Computed values

DFT-r2SCAN gives rhombohedral Nb2Fe3Mo in R-3m, no. 166 a formation energy of 0.22 eV/atom.